- the reaction Ru(dmbd)(CO)* → Ru(dmbd)* + CO* on Ru/Si-terminated CsCl-type RuSi(110), dmbd: 2,3-dimethylbutadiene: harmonic transition-state theory on RPBE//rev-vdW-DF2 log10 kf(200 °C) in s⁻¹ 5.3, log10 kf(300 °C) in s⁻¹ 6.6, log10 kf(400 °C) in s⁻¹ 7.5, log10 of the reverse rate coefficient in s⁻¹ per surface site at 300 °C, for unit coverages of the reacting species 6.8
- bismuth grain-boundary diffusion along the CSL Σ5 (310)[001] symmetric tilt boundary in face-centred cubic copper: PBEsol (remark: the same calculation in r2SCAN missed its lab check) ΔE_sub of Bi relative to the most stable Bi state there 0.09 eV, energy of the Bi_Cu–V_Cu pair relative to the most stable Bi state there 0.00 eV
- cleavage of fluorine from surface-bound SiClF2, with SiClF and F both staying adsorbed, on tetragonal MoSi2(112) terminated by silicon: rev-vdW-DF2 (remark: the saddle has no imaginary mode on a rigid slab) d(F–Si) at the transition state for the bond being cleaved 1.99 Å, net Bader charge on the adsorbate in the activated complex -0.67 e, zero-point vibrational energy correction to the forward reaction barrier -0.03 eV
- interstitial O2 in a-InGaZnO with In:Ga:Zn = 2:1:2, average over sites adjacent to voids: HSE06 (relaxed in HSE06) (remark: a learned potential made the glass; not checked against measurements, and a related check on crystals missed) effective electron correlation energy (U) 0.30 eV
- gaseous MoCl5(NHMe2), name: pentachloro(dimethylamine)molybdenum: ωB97X-D3(BJ) maximum bond angle θ(Cl-Mo-N) 172 degrees
- HfZrO4 (hafnium zirconium oxide) (Pc, no. 7), V_Hf, polar orthorhombic phase, Hf and Zr in alternate (001) planes, charge -1, spin 1/2, about C1 symmetry, nucleus: O with 1 O at 1.32 Å, 1 Hf at 2.26 Å and 1 Zr at 2.42 Å, 1.32 Å from the atom with the most spin: r²SCAN on HSE06 geometries (remark: the state is in doubt; in a test radical the isotropic part was over 25% off the all-electron value) isotropic ¹⁷O HFCC -53.8 MHz, anisotropic ¹⁷O hyperfine coupling constant b (A∥ = a + 2b) -59.0 MHz
- Al(CH3)3I(ads) → Al(CH3)3(ads) + I(ads) on the Mo(110) surface: harmonic transition-state theory on RPBE//rev-vdW-DF2 (remark: an adsorbate has partly split; a pose with a barely broken bond is lower; further bonds break past the saddle) log10 kf(200 °C) in s⁻¹ 12.1, log10 kf(300 °C) in s⁻¹ 12.3, log10 kf(400 °C) in s⁻¹ 12.4
- isolated neutral Na–V atom pair, lowest-energy spin-unrestricted solution found: scalar-relativistic CCSD(T) (remark: unlike r2SCAN's) Nα − Nβ at R = 0.9 Å 0.00